| Crystal | Symmetry | System | Theory | Remark | Result |
|---|---|---|---|---|---|
| BN | F-43m | S on N's site next to a vacancy of B, in its lowest form at each charge | DD-r2SCAN | not checked against measurements | V_rel (q = -1, E_F = VBM) 6.3 Å³; Ω_rel for q = -1 with E_F at the conduction-band minimum 5.7 Å³; strain derivative of the defect formation energy, dE_f/dε, for biaxial tension in the (001) plane, q = -1, E_F at the VBM -254 meV/%; lowest slope of formation energy vs. tensile strain among defect orientations, uniaxial stress along [110], charge -1, Fermi level at the valence band maximum -232 meV/%; max ∂E_form/∂ε for [110] uniaxial stress, tension positive, maximum taken over orientations, charge state q = -1, ε_F = VBM -25 meV/% |
| gaseous Ir(OMe)2 | - | name: dimethoxoiridium | G0W0@ωB97X-D3(BJ)//ωB97X-D3(BJ) | not checked against measurements; a ground state's spin is unsure | binding energy of occupied level 7, counted from the highest, with levels of like energy grouped 11.8 eV; binding energy of occupied level 8, counted from the highest, with levels of like energy grouped 12.3 eV; binding energy of occupied level 9, counted from the highest, with levels of like energy grouped 12.6 eV; binding energy of occupied level 10, counted from the highest, with levels of like energy grouped 15.7 eV; binding energy of occupied level 11, counted from the highest, with levels of like energy grouped 16.0 eV; binding energy of occupied level 12, counted from the highest, with levels of like energy grouped 16.2 eV |
| the reaction SiCl3N(CH3)2* → SiCl2N(CH3)2* + Cl* on Mo/Si-terminated tetragonal MoSi2(110) | - | - | r2SCAN+rVV10//rev-vdW-DF2 | not checked against measurements | energy of reaction with all species adsorbed separately -0.84 eV |
| reaction Hf(CH3O)(MeCp)2* → Hf(CH3O)(MeCp)* + (MeCp)* on Si-terminated HfSi(210) (axes b < c < a) | - | - | rev-vdW-DF2 | this method missed its lab check; DFT didn't follow the whole path | E_TS − E_IS, with the adsorbed reactant as initial state 0.64 eV |
| cubic MgO | Fm3̄m | (Li_Mg–N_O) defect complex, charge 0, spin 1, about C2v symmetry, nucleus: N with 5 Mg at 2.19 to 2.25 Å and 1 Li at 2.28 Å, part of the defect and with the most spin | r2SCAN on HSE06 geometries | in a test radical the isotropic part was over 25% off the all-electron value | a_iso(¹⁴N) 33.5 MHz; dipolar hyperfine coupling T of ¹⁴N (A∥ = A_iso + 2T) -18.5 MHz |
| Ia-3 phase of In₂O₃ with manganese incorporated at 3.12% of its indium sites (9.5×10²⁰ dopants per cm³) | - | neutral impurity under periodic boundary conditions, site surrounded by 6 O, site-symmetry group 2, cell held at the undoped r2SCAN lattice, without spin-orbit coupling | TASK on r2SCAN geometries | not checked against measurements; another form is close in energy, and other methods may prefer it | E_V(doped) − E_V(undoped) with the host cores aligned 0.028 eV; valence-band-edge spectral weight after doping 94 %; Mn character of the VBM 4.2 %; valence band edge spin splitting (minority minus majority) -0.005 eV; E_C(doped) − E_C(undoped) with the host cores aligned 0.071 eV; spectral weight retained by the conduction band edge 99 % |
| tetragonal (P42/nmc) ZrO2 | - | clamped to the polar phase's (101) plane at -1% biaxial strain, in its own lowest orientation | HSE06 on r2SCAN+rVV10 geometries | not checked against measurements | highest occupied energy level vs. that of the ferroelectric Pca2_1 film, aligned on the anions -0.16 eV; conduction-band-minimum shift from the polar Pca21 film's value, anion-aligned 0.06 eV |
| gaseous AlH2Cl | - | name: chlorodihydridoaluminium | binary-encounter-Bethe (BEB) theory on G0W0 levels//ωB97X-D3(BJ) | not checked against measurements | rate coefficient for ionization by electron impact (Maxwell–Boltzmann distribution, k_BT_e = 2 eV) 1.4e-16 m³/s; rate coefficient for ionization by electron impact (Maxwell–Boltzmann distribution, k_BT_e = 3 eV) 1.4e-15 m³/s; rate coefficient for ionization by electron impact (Maxwell–Boltzmann distribution, k_BT_e = 5 eV) 1e-14 m³/s; rate coefficient for ionization by electron impact (Maxwell–Boltzmann distribution, k_BT_e = 10 eV) 5.5e-14 m³/s |
| reaction Co(Me-amd)2* + H* → Co(Me-amd)* + HMe-amd* on Co/Si-terminated CoSi(100) precovered with 10.2 H per nm² | - | 1.56 nm² cell, HMe-amd: N,N'-dimethylacetamidine, Me-amd: N,N'-dimethylacetamidinate | r2SCAN+rVV10//rev-vdW-DF2 | the same calculation in rev-vdW-DF2 missed its lab check on clean surfaces' barriers; the energy of spin polarization is rev-vdW-DF2's; a lower minimum lies just before the saddle; DFT didn't follow the whole path; the slab's lower magnetic state isn't used | ΔE‡ from the separately adsorbed reactants 1.35 eV |
| amorphous Si₃N₄ with NH₂ and NH surface densities of 4.3 and 4.3 nm⁻² | - | etch step (*N)SiF3 + HF(g) → *NH + SiF4(g) (HF breaking the last Si-N back bond, with a neighbouring group of the surface as the proton's relay; once the site has reacted with 2 HF; the site also has a dative bond to *NH2), Si site, nearest neighbors before the step: F 1.61 Å, F 1.61 Å, F 1.63 Å, N 1.73 Å, N 2.15 Å, bond broken: 1.73 Å, cell area: 1.16 nm² | r2SCAN+rVV10 | one patch of a glass that a learned potential made; one site of one small amorphous model; the surface is metastable, as it has a lower form | ΔZPE_ads (before reaction) 0.07 eV |
| unmodified ZrN (100) surface | - | ordered monolayer of the carboxylic acid C5H10O2 (R-COOH → RCOO* + ½ H2, R = butyl) | r2SCAN+rVV10 on rev-vdW-DF2 geometries | not checked against measurements; a small difference, which magnifies errors | incremental reaction energy per added molecule (3.18 → 3.82 nm⁻², negative if exothermic) -2.8 eV; incremental reaction energy per added molecule (3.82 → 4.77 nm⁻², negative if exothermic) -3.5 eV |
| the product complex of the gas-phase ligand exchange SnH3(CH3) + AlH3 → SnH4 + AlH2(CH3) | - | singlet | ωB97M-V//ωB97X-D3(BJ) | not checked against measurements | H(298 K) − ΣH(free reactants, 298 K) -44.1 kJ mol⁻¹ |
| bare bixbyite In2O3(111) | - | reacted TiCl4 (split into Cl3Ti (on In and O) and Cl (on In)), coverage 0.56 per nm² | r2SCAN on r2SCAN+rVV10 geometries | other products may be lower | adsorbate-induced vacuum level shift relative to the adsorbate-free surface 0.74 eV |
| Ru(101̄0) bearing 1.1 terrace F per nm² | - | etch step *RuO3 + *F → RuO3F(g) (the Ru is an adatom, and takes F from the terrace), 0.92 nm² surface cell | r2SCAN+rVV10 | r2SCAN+rVV10's magnetism here may be an artefact | Bader charge on the reacting F atom in the transition state -0.65 e |
| single bismuth adatom on a bare TaC(100) surface | - | - | transition-state theory on RPBE with r2SCAN+rVV10's prefactor | the same calculation in r2SCAN+rVV10 missed its lab check on barriers | single-path hopping rate in the most favorable direction at 25 °C 0.30 s⁻¹; single-path hopping rate in the most favorable direction at 100 °C 99 s⁻¹; single-path hopping rate in the most favorable direction at 250 °C 74000 s⁻¹; single-path hopping rate in the most favorable direction at 400 °C 2.9e+06 s⁻¹ |
| α-quartz SiO₂ | - | (C_Si–V_O) defect complex, total magnetic moment 0 μB for q = 0 and 1 μB for q = -1, metastable configuration at q = 0 | r2SCAN meta-GGA | it has rearranged away from the named sites; such values missed their lab check | structural relaxation energy of the q = 0 state from the atomic positions of the q = -1 state 1.53 eV; Huang-Rhys parameter for charge state 0, from the relaxed geometry of charge state -1 42; 1D effective phonon energy ħΩ, charge 0, 0/-1 CCD 30 meV; structural relaxation energy of the q = -1 state from the atomic positions of the q = 0 state 1.63 eV; Huang-Rhys parameter for charge state -1, from the relaxed geometry of charge state 0 38; 1D effective phonon energy ħΩ, charge -1, 0/-1 CCD 36 meV |
| zincblende GaAs | - | (Be_Ga–V_As) defect complex, charge +1, spin 1/2, about Cs symmetry, nucleus: As with 4 Ga at 2.45 to 2.46 Å, 6.19 Å from the atom with the most spin | DD-PBE0 on HSE06 geometries | this charge is never the stable one; the isotropic part lacks core polarization | isotropic part of the ⁷⁵As hyperfine interaction 28.2 MHz; ⁷⁵As anisotropic hyperfine constant b (A∥ = a + 2b) 4.45 MHz |
| α-Al₂O₃(0001) (hydroxylated, bridging OH: 15.3 nm⁻²) | - | band of the bend of CH bonded to two C (the 7th highest in wavenumber of 9 such; one mode per cell) at the reacting site after the step O-H* + SiPh(OMe)3 → O-SiPh(OMe)2* + MeOH, cell area 1.4 nm² | DFT (PBEsol) | such values missed their lab check in r2SCAN+rVV10; the product may have lower forms | harmonic vibrational frequency 841 cm^-1 |
| zinc blende GaN co-doped with 8.33% Mg and 4.17% Ta on the cation sites | - | unstressed, disorder represented by a single Ga₄₂Mg₄Ta₂N₄₈ quasirandom cell | r2SCAN+rVV10 | - | effective CN of Ga 3.9; average length of bonds to Ga 1.946 Å; effective CN of Ta 4.0; average length of bonds to Ta 1.944 Å; effective CN of Mg 4.0; average length of bonds to Mg 2.039 Å |
| interstitial H in non-crystalline SnO₂ | - | mean over samples | r2SCAN + transition-state theory | a learned potential made the glass; the activation energy is too high, to judge by measurements on In-Ga-Zn oxides | activation energy for defect diffusion (charge +1, 100–400 °C) 1.21 eV |
| perovskite BaTiO₃ with 6 Ba replaced by Nd and 6 Ti by Al in a supercell of 8 formula units | - | one quasi-random cell, stress-free, space group Ama2, pseudocubic axes a ≤ b ≤ c | PBEsol on r2SCAN+rVV10 geometries | not checked against measurements | mean Born effective charge Z*_aa of Al 2.96 e; bb component of the Born effective charge tensor averaged over Al sites 3.24 e; average c-axis Born charge of aluminum 3.24 e; mean Born effective charge Z*_aa of Ti 6.65 e; bb component of the Born effective charge tensor averaged over Ti sites 5.36 e; average c-axis Born charge of titanium 5.36 e |
| the reaction MoO2Cl2* → MoOCl2* + O* on Si-terminated Mo3Si(110) precovered with 8.9 Si per nm² | - | 1.35 nm² cell | harmonic transition-state theory on optB88-vdW//rev-vdW-DF2 | the same calculation in rev-vdW-DF2 missed its lab check on clean surfaces' barriers; an adsorbed state may be short-lived; may be too fast, as any rise to the separated fragments isn't counted | log₁₀ of the forward rate constant k_f (s⁻¹) at 200 °C 8.3; log₁₀ of the forward rate constant k_f (s⁻¹) at 300 °C 9.1; log₁₀ of the forward rate constant k_f (s⁻¹) at 400 °C 9.6 |
| H elimination from the amidinate complex Ir(Me-amd)(CO)₂* to Ir(CH₃NC(CH₃)NCH₂)(CO)₂* + H* on the NH-covered (5.6 per nm²) (111) face of iridium | - | 1.61 nm² cell, Me-amd: N,N'-dimethylacetamidinate | harmonic transition-state theory on r2SCAN+rVV10//rev-vdW-DF2 | the same calculation in rev-vdW-DF2 missed its lab check on clean surfaces' barriers; the layer has a lower arrangement that the search missed; the layer rearranges into a higher form than its reference, and a lower one may exist; the search may have missed a lower arrangement of the layer; may be too fast, as any rise to the separated fragments isn't counted | log₁₀ of the forward rate constant k_f (s⁻¹) at 200 °C 4.6; log₁₀ of the forward rate constant k_f (s⁻¹) at 300 °C 6.0; log₁₀ of the forward rate constant k_f (s⁻¹) at 400 °C 7.0; log10 γ (reaction probability per gas-phase collision with the surface, no blocking by the layer, 300 °C) 0.0 |
| InGaZnO₄ | - | O primary knock-on atom (PKA), layered Ga/Zn-ordered structure (b < a < c), PKA bonded to 1 Ga and 3 In, 182-atom supercell at 0 K, recoil along [-0.05 1 0.05], 39° from aiming at a bonded neighbour, passing 0.5 Å from the O atom 3.3 Å ahead, one trajectory after a 15.7 eV recoil | r2SCAN molecular dynamics | may be off, as a trajectory didn't conserve energy well; may depend on the k-points and the cell's size | ΔE_pot at 27.9 fs (relative to the pristine crystal) 9.45 eV; ΔE_pot at 41.22 fs (relative to the pristine crystal) 11.22 eV; ΔE_pot at 64.1 fs (relative to the pristine crystal) 9.47 eV; ΔE_pot at 94.28 fs (relative to the pristine crystal) 11.50 eV; ΔE_pot at 139.28 fs (relative to the pristine crystal) 10.57 eV; ΔE_pot at 209.83 fs (relative to the pristine crystal) 9.99 eV |
| trigonal Ni₂Al₃ | P3̄m1 | Bᵢ migration, ground state B on an Ni site with that Ni atom ejected, highest saddle for diffusion in the (001) plane, B coordinated by 3 Ni and 3 Al, host Al relaxed off lattice sites | r2SCAN meta-GGA | - | minimum B-Ni distance 1.94 Å; minimum B-Al distance 2.07 Å; B offset from the closest perfect-lattice Al position (a vacancy) 1.23 Å; B hop length 2.18 Å |
| amorphous indium zinc oxide with an atomic In:Zn ratio of 1:5 | - | Zn atom (bonded to 4 O; 3.32 Å from the defect) at an O vacancy (charge +2; the missing O was bonded to 4 Zn; nearest metals Zn at 2.2 Å, Zn at 2.2 Å, Zn at 2.3 Å, Zn at 2.6 Å and In at 2.9 Å) | HSE06 on r2SCAN geometries | such values missed their lab check; a learned potential made the glass | ⁶⁷Zn NMR quadrupolar coupling parameter C_Q 28.4 MHz |
| Ga_Hf near the a-HfO₂/a-InGaZn₄O₇ interface | - | layer: amorphous HfO₂, distance from interface 2: 2.1 Å, bonded atoms: 8 O | r2SCAN meta-GGA | one site in one model; shallow levels aren't counted | stable charge state q at E_F = E_V (amorphous InGaZn₄O₇) 2 e; thermodynamically stable charge state for E_F at the a-InGaZn₄O₇ CBM -1 e |
| the reaction iPr-amd* → CH3CH(CH3)NC(CH3)NC(CH3)CH3* + H* on Al/Cu-terminated θ-CuAl2(101) | - | iPr-amd: N,N'-diisopropylacetamidinate | rev-vdW-DF2 | not checked against measurements | energy of reaction with all species adsorbed separately 0.27 eV |
| amorphous indium gallium oxide with an atomic In:Ga ratio of 1:1 | - | O atom (bonded to 3 In and 1 Ga; 3.85 Å from the defect) at an O vacancy holding two H (charge 0; as two H on metals; the missing O was bonded to 2 In and 2 Ga; nearest metals Ga at 2.2 Å, Ga at 2.2 Å, In at 2.3 Å, In at 2.8 Å and In at 3.4 Å) | HSE06 on r2SCAN geometries | such values missed their lab check; a learned potential made the glass | ¹⁷O quadrupolar coupling constant C_Q 2.42 MHz |
| tetragonal (P42/nmc) Hf0.5Zr0.5O2 with La on 6.25% of the cation sites and W on 3.12% of the cation sites | - | stress-free, one quasi-random Zr15Hf14La2WO64 cell | DFT (PBEsol) | not checked against measurements | smallest pseudocubic lattice constant 5.098 Å; intermediate pseudocubic lattice constant 5.124 Å; longest pseudocubic axis 5.185 Å |
| gas-phase abstraction Cu(P(CH3)3)Cp + O → Cu(P(CH2)(CH3)2)Cp + OH | - | - | PW6B95-D3(BJ)//ωB97X-D3(BJ) | the same calculation in ωB97M-V missed its lab check on activation energies; the saddle lies below the separated products | activation enthalpy ΔH‡ at 298 K for the triplet pathway from isolated reactants -105.0 kJ mol⁻¹ |
| a-InGaZnO (In:Ga:Zn = 5:1:3) | - | 11 non-hydroxyl O atoms (those within 4 Å of the defect) at interstitial H (charge +1; as a hydroxyl; nearest metals Zn at 2.6 Å, In at 2.6 Å, In at 2.7 Å, In at 2.7 Å and In at 2.8 Å) | r2SCAN meta-GGA | not checked against measurements; a learned potential made the glass; without the cell's charged background, about 0.2 eV higher per unit of positive charge | mean O 1s ΔBE (initial state, same atoms, defective minus defect-free) 0.07 eV |